First-principles data

compound & functional & smallest cross-interface atomic separation [Å] & interface dipole potential step ΔV [eV] \\
\hline
1T-PdTe₂(0001)/cubic HfO₂(111) stack & r2SCAN+rVV10 & 3.13 & 0.0715 \\
tetragonal Sn(100)/orthorhombic BaSiN₂(010) stack & r2SCAN+rVV10 & 3.61 & 2.18 \\
orthorhombic YSi(001)/tetragonal AlInP₂(112) [zincblende (110)] stack & r2SCAN+rVV10 & 2.55 & -1.73 \\
face-centered cubic Ag(110)/monoclinic NdNbO₄(010) stack & r2SCAN+rVV10 & 2.35 & 0.480 \\